With r2SCAN meta-GGA, we obtain for TaRh2 (Cmmm) (-0.8% biaxial strain in the (001) plane) a unit cell dimension a of 3.880 Å, a lattice parameter b of 11.90 Å, a lattice constant c of 3.838 Å, a mass per unit volume of 14.50 g/cm3, an avg. NN distance r$_{NN}$ of 2.684 Å and a shortest Ta–X distance (X in the first shell) of 2.656 Å. Calculations on BaSrPtSi (R3m) with MACE-MPA-0 (machine-learned potential) yield a formation enthalpy of -0.68 eV atom⁻¹. Calculations on Nb1 Rh2 (Cmmm, #65) with GAM yield a formation enthalpy of -0.46 eV atom⁻¹. With r²SCAN+rVV10, we obtain for SnZnTe2 (P3m1) an electron band mass of 0.30 m0. Calculations on KNaLiAs (R3m) with r2SCAN meta-GGA (remark: doubtful) yield a hole eff. mass (directional harmonic avg.) of 0.668 m0. Calculations on 1T-HfSe$_2$ (P$\bar{3}$m1, #164) (-3.6% biaxial strain in the (0001) plane) with r²SCAN+D3(BJ) yield a cell volume per atom of 23.8 Å^3/atom. With r2SCAN meta-GGA, we obtain for Co3 Ni2 Pd1 Pt6 (P$\bar{1}$, #2) a mean density of states in a window of roughly ±0.4 eV centred on E$_F$ of 0.688 states/eV per atom, a spin polarisation near the Fermi level of -45.02 %, a highest phonon frequency at q = 0 for the cell used in the calculation of 238.7 1/cm and a maximum spin magnetic moment on a single atom of 2.169 μB. Calculations on Al4 Co1 Cu1 Ti4 (Amm2, #38) with r2SCAN meta-GGA yield a formation enthalpy of -0.39 eV atom⁻¹.